First-principles data

- Nb2CN (110) surface in Cmc21, #36, 12.4 Å film: HSE calculated band-gap energy 0.00 eV
- MnNi2Al4 in R-3m: HISS electronic DOS in a window of about ±0.4 eV centered on the Fermi energy 0.196 states/eV per atom, spin polarisation of the electronic states near the Fermi level 31.78 %, largest atomic spin magnetic moment 3.875 Bohr magnetons
- Y2Pt4InGa in P-3m1, #164, Zn dopant on a Pt site (next to 3 Ga, 4 Pt and 4 Y), 6.25% Zn: GGA-PBEsol electronic DOS in a window of about ±0.4 eV centered on the Fermi energy 0.485 states/eV per atom
- BaPtSnGe2 in I4mm, #107, Ag dopant on a Pt site, 1 in 5: HSE electronic DOS in a window of about ±0.4 eV centered on the Fermi energy 0.299 states/eV per atom
- GaSi2GeC3N in Pm, #6: TASK electron band mass 0.45 m0
- ZrTiPd14 in P4/mmm, #123: HSE electronic DOS in a window of about ±0.4 eV centered on the Fermi energy 0.574 states/eV per atom
- SrMg2O3 in Immm: HSE cell volume per atom 12.2 Å3/atom
- HfTiInN (10-10) surface in P-3m1, #164, 8.2 Å film: r²SCAN surface energy γ 2.26 J m⁻²
- Hf6VSb2 in P31m, #157, neutral vanadium on the Sb site, 27-atom cell: r²SCAN+rVV10 electronic DOS in a window of about ±0.4 eV centered on the Fermi energy 0.806 states/eV per atom
- triiron boride (010) surface in Pnma, #62, 9.8 Å film: r²SCAN (remark: doubtful) surface energy γ 2.99 J m⁻²
- Ag2HgGeSe3Te in Cm, (010) surface, 8.4 Å film: r²SCAN calculated min. direct gap 1.481 eV
- MgHg3S3Se (11-20) surface in R3m, #160, 10.4 Å film: WC electron affinity χ 4.54 eV
- Y6ScAlN8 in R-3m, neutral Y vacancy (site 3 of 3), 48-atom cell, from the pure elements: r²SCAN formation energy E_f 8.74 eV
- Mg8Al15Ge in C2: GGA-PBEsol electronic DOS in a window of about ±0.4 eV centered on the Fermi energy 0.429 states/eV per atom
- CoRhAs2 in Pmn21: HSE electronic DOS in a window of about ±0.4 eV centered on the Fermi energy 0.360 states/eV per atom
- SiN2 in Pa-3: TASK calculated largest eigenvalue gap in the neighborhood of the Fermi level 6.403 eV, calculated E_LUMO − E_HOMO 6.403 eV
- La2BiSbO8 in I-4: r²SCAN E_form -2.39 eV per atom
- La3Zn2 in I4/mmm, #139: PET-MAD-S 1.6 (machine-learned potential) incompressibility 34 GPa
- Ca2TiPt3Si4 in P-4m2: r²SCAN electronic DOS in a window of about ±0.4 eV centered on the Fermi energy 0.439 states/eV per atom
- ScFe6Ge4 in R-3m, #166: r²SCAN+rVV10 (remark: not the ground state) magnetization M 1.43 Bohr magnetons per atom
- Sr2Pd3CuSb4 in P-4m2, Bi substituting for Sb (site 3 of 3), 1 in 16: r²SCAN a 4.644 angstrom, c lattice constant 10.86 angstrom, ⟨dNN⟩ (dopant site, 5-fold coordination) 2.812 angstrom, relative change in volume per atom 0.614 %
- PtZn3 in I4/mmm, (100) surface, 5.6 Å film: GGA-PBEsol vacuum work function 4.58 eV
- Bi2Se2ClI in P3m1, Te substituting for I, 1 in 4: PBEsol+SOC (remark: doubtful: the moment doesn't fit the electron count, so bands are partly filled on this k-mesh) calculated E_LUMO − E_HOMO 0.000 eV
- TiNbO4, (110)-oriented film, about 7 Å thick ({100} on the underlying tetragonal axes), with Se for the outermost O: r²SCAN calculated band-gap energy 0.00 eV
- IrCo4Ni2 (11-20) surface in R3m, #160, 5.1 Å film: GGA-PBEsol vacuum work function 4.71 eV
- CdZn2Se3 (010) surface in Cc, #9, 18.4 Å film: GGA-PBEsol surface energy γ 0.38 J m⁻²
- MgHfO3 in R-3: HSE a 5.308 angstrom, c lattice constant 14.12 angstrom, mass density 7.251 g/cm³, mean nearest-neighbor separation 2.036 angstrom, minimum nearest-neighbour distance 2.023 angstrom
- Cu2ZnSnS4 in I-42m, P substituting for Cu, 1 in 8: HSE calculated largest eigenvalue gap in the neighborhood of the Fermi level 0.387 eV, calculated E_LUMO − E_HOMO 0.387 eV
- Au7Bi in Fm-3m, #225, neutral Au monovacancy (next to 10 Au and 2 Bi), 32-atom cell: HSE electronic DOS in a window of about ±0.4 eV centered on the Fermi energy 0.287 states/eV per atom
- SbVS4 in P2/m, #10, 2D sheet, 2 layers: rev-vdW-DF2 (remark: doubtful) electronic DOS in a window of about ±0.2 eV centered on the Fermi energy 0.320 states/eV per atom
- Ba2MgZn3Si4 in P-4m2, #115: rMS-RPBEl electronic DOS in a window of about ±0.4 eV centered on the Fermi energy 0.246 states/eV per atom
- FeGeOS in P212121, (010) surface, 3.6 Å film: GGA-PBEsol largest atomic spin magnetic moment 0.000 Bohr magnetons